{"compound": "Mg2HfAs", "space_group": "Pbcm", "method": "r²SCAN+rVV10", "formation energy [eV/atom]": -0.51}
{"compound": "Ti3Se7", "space_group": "No. 2", "system": "element: Mg", "method": "the filling of voids (a learned potential's choice of filling)", "Mg atoms taken up per formula unit": 0.5}
{"compound": "Mg3GeO5", "space_group": "No. 166", "system": "spin polarisation off", "method": "r²SCAN+U", "volume [Å³/atom]": 9.9}
{"compound": "alpha-dititanium trioxide", "experimental value": "shear modulus 94.5 GPa", "method": "DFT-r2SCAN", "shear modulus [GPa]": 96.7, "Young's modulus [GPa]": 255}
{"compound": "Fe3BiO6", "space_group": "No. 15", "method": "r²SCAN+U+rVV10", "largest atomic moment [μB]": 3.91, "magnetisation [T]": 0.00, "lead of parallel spins over the best other order [meV per magnetic atom]": -241.9}
{"compound": "Ge3As4", "space_group": "No. 215", "method": "r²SCAN+rVV10", "net magnetic moment [μB/atom]": 0.00}
{"compound": "FeInO3", "space_group": "P63mc", "method": "r²SCAN+U", "shear modulus [GPa]": 71, "Young's modulus [GPa]": 190}
{"compound": "Se", "space_group": "P21/c", "system": "no spin", "experimental value": "Se (P3121): cohesive energy 237 kJ/mol (0 K); Se (β, P21/c): density 4.8 g/cm³", "method": "r²SCAN+rVV10", "density [g/cm³]": 4.41, "cohesive energy [eV/atom]": 2.68}